Calculated properties

LDA run on rhombohedral SnGe4Se4Te (space group R3m), -0.75% equibiaxial strain in (0001) finished: total energy per atom referenced to zero strain = 0.852 meV per atom, average in-plane normal stress (+ tensile, − compressive) = -0.799 GPa
r²SCAN run on B3 BeTe, +2.4% equibiaxial strain in (110) finished: total energy per atom referenced to zero strain = 10.75 meV per atom, average in-plane normal stress (+ tensile, − compressive) = 3.075 GPa
r²SCAN run on weberite-type La3TaO7 (space group Cmcm), [010] axis strained uniaxially by -1% finished: total energy per atom referenced to zero strain = 0.675 meV per atom, stress along the uniaxial loading direction (positive for tension) = -1.448 GPa
r2SCAN+D3(BJ) run on trigonal ZrPtS3Te (space group P3m1), +0.5% equibiaxial strain in (0001) finished: total energy per atom referenced to zero strain = 0.563 meV per atom, average in-plane normal stress (+ tensile, − compressive) = 0.796 GPa
PET-MAD-S 1.6 (machine-learned potential) run on tetragonal CuPt4 (space group I4/m), +0.8% equibiaxial strain in (001) finished: total energy per atom referenced to zero strain = 1.025 meV per atom, average in-plane normal stress (+ tensile, − compressive) = 1.369 GPa
MACE-MPA-0 (machine-learned potential) run on orthorhombic Sc3Pt2Al (space group Immm), -1% equibiaxial strain in (001) finished: total energy per atom referenced to zero strain = 2.011 meV per atom, average in-plane normal stress (+ tensile, − compressive) = -1.708 GPa
r2SCAN+D3(BJ)+SOC run on trigonal In2Ga2As3Sb (space group P3m1), [1-100] axis strained uniaxially by -1.6% finished: total energy per atom referenced to zero strain = 1.758 meV per atom, stress along the uniaxial loading direction (positive for tension) = -1.318 GPa
HSE06 run on GeSiC (space group Imm2), +3% uniaxial strain along [100] finished: total energy per atom referenced to zero strain = 10.64 meV per atom, stress along the uniaxial loading direction (positive for tension) = 7.862 GPa
r²SCAN run on tetragonal ScAlN2 (space group I4_1/amd), +1.5% equibiaxial strain in (001) finished: total energy per atom referenced to zero strain = 5.096 meV per atom, average in-plane normal stress (+ tensile, − compressive) = 5.551 GPa
r²SCAN run on zinc-blende AlP (space group F-43m), -2.4% biaxial strain in the (111) plane finished: total energy per atom referenced to zero strain = 15.63 meV per atom, average in-plane normal stress (+ tensile, − compressive) = -5.234 GPa
r2SCAN+D3(BJ) run on hexagonal WMo3Se8 (space group P-6m2), [11-20] axis strained uniaxially by -1.5% finished: total energy per atom referenced to zero strain = 2.693 meV per atom, stress along the uniaxial loading direction (positive for tension) = -2.856 GPa
PET-OMat-S (machine-learned potential) run on monoclinic RuPSe (space group P2_1/c), +0.75% equibiaxial strain in (001) finished: total energy per atom referenced to zero strain = 2.277 meV per atom, average in-plane normal stress (+ tensile, − compressive) = 2.826 GPa